With r²SCAN, we obtain for Na3Ac3Se2S4 (space group #164) an energy of formation of -2.07 eV/atom. Calculations on NdScNiAs2 (space group P63mc) with r²SCAN yield an energy of formation of -1.39 eV/atom. Calculations on anglesite (PbSO4) (space group Pnma) with HSE yield an energy of formation of -1.48 eV/atom. As measured, it has a formation enthalpy of -219.5 kcal/mol (single crystal, 298 K). Calculations on Be2(BO3)F (space group #155) with r2SCAN+rVV10 yield an energy of formation of -3.03 eV/atom. With vdW-DF3-opt2, we obtain for Th2OsC2 (space group I4/mmm) an energy of formation of -0.30 eV/atom. With rev-vdW-DF2, we obtain for TaI2ClF6 (space group P21212) an energy of formation of -2.16 eV/atom. Calculations on Rb3As (space group #194) with r²SCAN yield an energy of formation of -0.40 eV/atom. Calculations on Ge2Br3Cl (space group #4) with optB86b-vdW yield an energy of formation of -0.65 eV/atom.